crystal; symmetry; method; remark; formation energy from the elements [eV per atom]
TaHfW2; Fm-3m; SCAN; doubtful: it includes the strain energy of another functional's geometry; 0.1
PbNb2S6; P-31m; DFT-LDA; doubtful: it includes the strain energy of another functional's geometry; -0.8